First-principles data

rev-vdW-DF2//r2SCAN+rVV10 run on Ge(111)-Cl surface with 1.6 nm⁻² of additional adsorbed Cl on top of one Cl per top Ge atom, reaction Cl(g) → Cl(surface), lateral cell area of 1.25 nm² (remark: r2SCAN+rVV10 missed its lab check on metals; a rebuilt layer, which a real surface needn't reach) finished: average reaction energy from zero to this coverage = -2.04 eV
r2SCAN+rVV10 run on H-covered Mo(100) at a coverage of 15.2 H atoms/nm², starting from the clean surface, reaction 1/2 H2(g) → H(surface), lateral cell area of 0.79 nm² (remark: this method missed its lab check; r2SCAN+rVV10's magnetism here may be an artefact) finished: average reaction energy from zero to this coverage = -0.70 eV, incremental reaction energy, averaged from 10.1 per nm² up to this coverage = -0.68 eV
RPBE//r2SCAN+rVV10 run on Si(111)(2×2) + 3.9 F/nm², adsorbed on the bare adatom–rest-atom surface, reaction 1/2 F2(g) → F(surface), lateral cell area of 1.53 nm² (remark: r2SCAN+rVV10 missed its lab check on metals) finished: average reaction energy from zero to this coverage = -4.39 eV, incremental reaction energy, averaged from 2.6 per nm² up to this coverage = -4.26 eV
r2SCAN+rVV10 run on F-covered W(100) at a coverage of 10.0 F atoms/nm², starting from the clean surface, reaction 1/2 F2(g) → F(surface), lateral cell area of 0.80 nm² (remark: this method missed its lab check; r2SCAN+rVV10's magnetism here may be an artefact) finished: average reaction energy from zero to this coverage = -4.76 eV, incremental reaction energy, averaged from 7.5 per nm² up to this coverage = -4.66 eV
r2SCAN+rVV10 run on β-Si3N4(10-10) with 13.6 × 10¹⁴ H atoms/cm² adsorbed on the previously clean surface, reaction H(g) → H(surface), lateral cell area of 1.32 nm² (remark: not checked against measurements; a rebuilt layer, which a real surface needn't reach) finished: average reaction energy from zero to this coverage = -3.28 eV
RPBE//r2SCAN+rVV10 run on O-covered Rh(111) at a coverage of 8.0 O atoms/nm², starting from the clean surface, reaction O(g) → O(surface), lateral cell area of 0.75 nm² (remark: r2SCAN+rVV10 missed its lab check; r2SCAN+rVV10's magnetism here may be an artefact) finished: average reaction energy from zero to this coverage = -4.28 eV
r2SCAN+rVV10 run on rearranged form of bare C54-TiSi2(001), after adsorbing 15.3 Br per nm², reaction 1/2 Br2(g) → Br(surface), 1.57 nm² cell (remark: not checked against measurements; a lower structure may exist; a rebuilt layer, which a real surface needn't reach; r2SCAN+rVV10's magnetism here may be an artefact) finished: average reaction energy from zero to this coverage = -1.62 eV, incremental reaction energy, averaged from 11.5 per nm² up to this coverage = -0.95 eV